Simulation summary

When a free pair of neutral nitrogen and niobium atoms (lowest-energy state found, zero impact parameter, as a function of c.m. collision energy) is calculated with scalar-relativistic CCSD(T) (remark: not checked against measurements; less sure, as one determinant describes the pair poorly), the distance of closest approach r0 at E = 100 eV is 0.821 Å.
When a free pair of neutral chlorine and nickel atoms (lowest-energy state found, zero impact parameter, as a function of c.m. collision energy) is calculated with scalar-relativistic Hartree-Fock (remark: not checked against measurements), the distance of closest approach r0 at E = 1000 eV is 0.4846 Å and the distance of closest approach r0 at E = 3000 eV is 0.3247 Å.
We ran scalar-relativistic LDA on an isolated pair of neutral Ir and Bi atoms (lowest electronic state found, head-on collision, by centre-of-mass energy) (remark: not checked against measurements; lacks spin-orbit coupling, which matters here) and found that its distance of closest approach r0 at E = 1 eV is 1.887 Å, its distance of closest approach r0 at E = 3 eV is 1.840 Å, its distance of closest approach r0 at E = 10 eV is 1.722 Å, its distance of closest approach r0 at E = 30 eV is 1.550 Å and its distance of closest approach r0 at E = 100 eV is 1.301 Å.
We ran scalar-relativistic r2SCAN on an isolated pair of neutral Si and Cr atoms (lowest electronic state found, head-on collision, by centre-of-mass energy) (remark: not checked against measurements) and found that its distance of closest approach r0 at E = 1000 eV is 0.4431 Å and its distance of closest approach r0 at E = 3000 eV is 0.2914 Å.
We ran scalar-relativistic Hartree-Fock on a free pair of neutral technetium and tellurium atoms (lowest-energy state found, zero impact parameter, as a function of c.m. collision energy) (remark: not checked against measurements) and found that its distance of closest approach r0 at E = 1 eV is 2.121 Å, its distance of closest approach r0 at E = 3 eV is 2.013 Å, its distance of closest approach r0 at E = 10 eV is 1.800 Å, its distance of closest approach r0 at E = 30 eV is 1.551 Å, its distance of closest approach r0 at E = 100 eV is 1.246 Å and its distance of closest approach r0 at E = 300 eV is 0.971 Å.
When a free pair of neutral calcium and molybdenum atoms (lowest-energy state found, zero impact parameter, as a function of c.m. collision energy) is calculated with scalar-relativistic MP2 (remark: not checked against measurements), the distance of closest approach r0 at E = 10 eV is 1.554 Å, the distance of closest approach r0 at E = 30 eV is 1.318 Å, the distance of closest approach r0 at E = 100 eV is 1.041 Å, the distance of closest approach r0 at E = 300 eV is 0.808 Å, the distance of closest approach r0 at E = 1000 eV is 0.571 Å and the distance of closest approach r0 at E = 3000 eV is 0.3908 Å.
When a free pair of neutral yttrium and cadmium atoms (lowest-energy state found, zero impact parameter, as a function of c.m. collision energy) is calculated with scalar-relativistic PBE0 (remark: not checked against measurements), the distance of closest approach r0 at E = 1 eV is 2.429 Å, the distance of closest approach r0 at E = 3 eV is 2.150 Å, the distance of closest approach r0 at E = 10 eV is 1.810 Å, the distance of closest approach r0 at E = 30 eV is 1.498 Å, the distance of closest approach r0 at E = 100 eV is 1.180 Å and the distance of closest approach r0 at E = 300 eV is 0.927 Å.
When a free pair of neutral germanium and cesium atoms (lowest-energy state found, zero impact parameter, as a function of c.m. collision energy) is calculated with scalar-relativistic LDA (remark: not checked against measurements), the distance of closest approach r0 at E = 1000 eV is 0.665 Å and the distance of closest approach r0 at E = 3000 eV is 0.4699 Å.
When a free pair of neutral neon and tantalum atoms (lowest-energy state found, zero impact parameter, as a function of c.m. collision energy) is calculated with scalar-relativistic Hartree-Fock (remark: not checked against measurements; lacks spin-orbit coupling, which matters here), the distance of closest approach r0 at E = 1 eV is 2.123 Å, the distance of closest approach r0 at E = 3 eV is 1.792 Å, the distance of closest approach r0 at E = 10 eV is 1.493 Å, the distance of closest approach r0 at E = 30 eV is 1.232 Å, the distance of closest approach r0 at E = 100 eV is 0.944 Å and the distance of closest approach r0 at E = 300 eV is 0.717 Å.
When a free pair of neutral platinum atoms (lowest-energy state found, zero impact parameter, as a function of c.m. collision energy) is calculated with scalar-relativistic ωB97M-V (remark: not checked against measurements), the distance of closest approach r0 at E = 300 eV is 1.019 Å, the distance of closest approach r0 at E = 1000 eV is 0.783 Å and the distance of closest approach r0 at E = 3000 eV is 0.591 Å.
We ran scalar-relativistic r2SCAN on a free pair of neutral palladium and antimony atoms (lowest-energy state found, zero impact parameter, as a function of c.m. collision energy) (remark: not checked against measurements) and found that its distance of closest approach r0 at E = 1000 eV is 0.715 Å and its distance of closest approach r0 at E = 3000 eV is 0.517 Å.
We ran scalar-relativistic CCSD(T) on a free pair of neutral oxygen and argon atoms (lowest-energy state found, zero impact parameter, as a function of c.m. collision energy) (remark: not checked against measurements) and found that its distance of closest approach r0 at E = 1 eV is 2.022 Å, its distance of closest approach r0 at E = 3 eV is 1.430 Å, its distance of closest approach r0 at E = 10 eV is 1.157 Å, its distance of closest approach r0 at E = 30 eV is 0.958 Å, its distance of closest approach r0 at E = 100 eV is 0.748 Å and its distance of closest approach r0 at E = 300 eV is 0.555 Å.
When a free pair of neutral fluorine and technetium atoms (lowest-energy state found, zero impact parameter, as a function of c.m. collision energy) is calculated with scalar-relativistic r2SCAN (remark: not checked against measurements), the distance of closest approach r0 at E = 300 eV is 0.657 Å, the distance of closest approach r0 at E = 1000 eV is 0.4581 Å and the distance of closest approach r0 at E = 3000 eV is 0.2995 Å.
When an isolated pair of neutral C and Ag atoms (lowest electronic state found, head-on collision, by centre-of-mass energy) is calculated with scalar-relativistic r2SCAN (remark: not checked against measurements), the distance of closest approach r0 at E = 1 eV is 1.499 Å, the distance of closest approach r0 at E = 3 eV is 1.411 Å, the distance of closest approach r0 at E = 10 eV is 1.244 Å, the distance of closest approach r0 at E = 30 eV is 1.043 Å, the distance of closest approach r0 at E = 100 eV is 0.812 Å and the distance of closest approach r0 at E = 300 eV is 0.620 Å.
We ran scalar-relativistic MP2 on a free pair of neutral titanium and rhenium atoms (lowest-energy state found, zero impact parameter, as a function of c.m. collision energy) (remark: not checked against measurements) and found that its distance of closest approach r0 at E = 300 eV is 0.836 Å, its distance of closest approach r0 at E = 1000 eV is 0.624 Å and its distance of closest approach r0 at E = 3000 eV is 0.4472 Å.
When a free pair of neutral potassium and calcium atoms (lowest-energy state found, zero impact parameter, as a function of c.m. collision energy) is calculated with scalar-relativistic LDA (remark: not checked against measurements), the distance of closest approach r0 at E = 1000 eV is 0.4722 Å and the distance of closest approach r0 at E = 3000 eV is 0.3074 Å.